compound, case, functional, remark, ¹⁷O quadrupole coupling constant (C_Q) [MHz]
low-density a-InGaZnO4 model with ρ = 4.75 g·cm⁻³, "O atom (bonded to 1 In and 2 Zn; 3.46 Å from the defect) at interstitial H (charge +1; as a hydroxyl; nearest metals In at 2.7 Å, In at 2.8 Å, Zn at 2.9 Å, In at 3.2 Å and In at 3.6 Å)", LAK on r2SCAN geometries, such values missed their lab check; a learned potential made the glass; includes a lasting rearrangement of the glass, 5.28